Nd2BC [C2/m], (40-3) facet
functional: vdW-DF3-opt2
E_vac − EF: 3.1 eV

TaNb4Ga3 [I4/mcm]
functional: r2SCAN meta-GGA
ρ_calc: 9.40 g/cm^3
energy relative to competing phases: 24 meV per atom
cohesion energy: 5.67 eV/atom
DOS at the Fermi level: 0.57 per eV per atom

TiReB [P-62m], (11-20) facet
functional: r2SCAN meta-GGA
surface energy σ: 2.9 J/m²

Hf5O2N5 [C2/m], (31-3) facet
functional: r2SCAN meta-GGA
surface energy σ: 1.8 J/m²

Ag3Sb4Te8 [R-3m], (11-20) facet
functional: r2SCAN+rVV10
surface energy σ: 0.5 J/m²

Lu2FeC4 [Ibam]
functional: r2SCAN+rVV10
compression modulus: 168 GPa

ZrSBr [Pmmn], (001) facet
functional: r2SCAN+rVV10
surface energy σ: 0.1 J/m²

Ti4In2ON [P-3m1], (10-10) facet
functional: RPBE
H adsorption energy (RPBE): -0.28 eV
ΔE_OH* (RPBE): -1.14 eV
RPBE-calculated ΔE_ads(H) − ΔE_ads(OH): 0.86 eV

Bi2GeO5 [Cmc2_1]
functional: r2SCAN meta-GGA
ρ_calc: 8.09 g/cm^3
energy relative to competing phases: 9 meV per atom
cohesion energy: 4.36 eV/atom

K6Ti2O7 [P21/c]
functional: r2SCAN meta-GGA
shear modulus of elasticity: 18 GPa
elastic modulus (E): 47 GPa

RbZnP [P63/mmc], (11-22) surface
functional: r2SCAN meta-GGA
surface energy σ: 0.5 J/m²

9R-barium manganite
functional: r2SCAN+U
E_f(V_O) at the surface: 2.17 eV